Computed values

Co$_8$(AsPO$_7$)(P$_2$O$_7$)$_3$ in P1, No. 1 by r²SCAN+U → bulk modulus B$_0$ 125 GPa
Tl$_4$In$_2$TeSe$_4$ in Cmc2$_1$, No. 36 by HSE06+D3 → computed smallest direct gap 1.60 eV, computed SOC-corrected band gap 1.38 eV, crystal density 7.42 g/cm^3, energy relative to the most stable decomposition products 62 meV per atom